Computed values

Calculations on Ti6Cr7 (R-3m) with r2SCAN meta-GGA yield an average Ti Bader charge of 0.89 e and an average Cr Bader charge of -0.76 e.

Calculations on orthorhombic FeSbO₄ (#65) with r²SCAN+U yield an average Fe Bader charge of 2.01 e, an average Sb Bader charge of 3.08 e and an average O Bader charge of -1.27 e.

With r2SCAN meta-GGA, we obtain for hexagonal Sn₃La₅Ba (#193) an average Ba Bader charge of 0.87 e, an average La Bader charge of 0.97 e and an average Sn Bader charge of -1.90 e.

With r2SCAN meta-GGA, we obtain for rhombohedral V₈NbHf₃ (#160) an average Hf Bader charge of 0.98 e, an average Nb Bader charge of 0.17 e and an average V Bader charge of -0.39 e.

Calculations on monoclinic Ga₂ZnY₂ (#12) with r2SCAN meta-GGA yield an average Y Bader charge of 1.55 e, an average Zn Bader charge of -0.60 e and an average Ga Bader charge of -1.25 e.

Calculations on cubic K2TeBr6 (Fm-3m) with r²SCAN+rVV10 yield an average K Bader charge of 0.89 e, an average Te Bader charge of 1.43 e and an average Br Bader charge of -0.54 e.

Calculations on cubic BiFe₆Sc₁₂ (#204) with r2SCAN meta-GGA yield an average Sc Bader charge of 1.19 e, an average Fe Bader charge of -1.95 e and an average Bi Bader charge of -2.13 e.

With r2SCAN meta-GGA, we obtain for orthorhombic In₃PtNb₁₂ (#47) an average Nb Bader charge of 0.37 e, an average Pt Bader charge of -2.02 e and an average In Bader charge of -0.81 e.

With r2SCAN meta-GGA, we obtain for monoclinic NpSc₂AuO₈ (#12) an average Au Bader charge of 1.26 e, an average Sc Bader charge of 2.14 e, an average Np Bader charge of 2.97 e and an average O Bader charge of -1.06 e.

With r2SCAN meta-GGA, we obtain for orthorhombic AlMoW₂ (#40) an average W Bader charge of -0.67 e, an average Mo Bader charge of -0.20 e and an average Al Bader charge of 1.54 e.

Calculations on monoclinic CoNiTe₄ (#10) with r²SCAN+rVV10 yield an average Ni Bader charge of 0.05 e, an average Co Bader charge of 0.11 e and an average Te Bader charge of -0.04 e.

Calculations on rhombohedral K₃FeS₃O₁₂ (#148) with r²SCAN+U yield an average K Bader charge of 0.90 e, an average Fe Bader charge of 2.06 e, an average S Bader charge of 4.08 e and an average O Bader charge of -1.42 e.